Task: estimate the DFT code (PBE) result for strained Rh/Re(0001) (+1.5%) at T = 180 °C.
Answer: d-band center -1.97 eV, energy of the most favorable exchange with the second layer 0.62 eV, ΔE for CO adsorption -1.56 eV and metal–adsorbate stretching frequency of CO adsorbed atop 449 1/cm

Task: estimate the VASP (RPBE) result for strained Pt/Ir(111) (−2%) at T = 285 °C.
Answer: d-band center -2.53 eV, energy of the most favorable exchange with the second layer 0.40 eV, ΔE for CO adsorption -1.08 eV and metal–adsorbate stretching frequency of CO adsorbed atop 513 1/cm

Q: What does our DFT code (PBE) give for Rh3Ag-coated iridium (111) at 200 °C under a strain of +1.5%?
A: The d-band center is -1.79 eV, the energy of the most favorable exchange with the second layer is 0.25 eV, the C–O stretching mode of atop-bound CO is 2011 1/cm, the adsorbate desorption temperature is 578 K and the adsorbed CO coverage is 0.52 ML.

Q: What does RPBE give for Au/Rh/Ir(111) (ε = +2%)?
A: The d-band center is -3.56 eV, the energy of the most favorable exchange with the second layer is 1.21 eV and the ΔE(OH) − ΔE_scaling(OH) is 0.05 eV.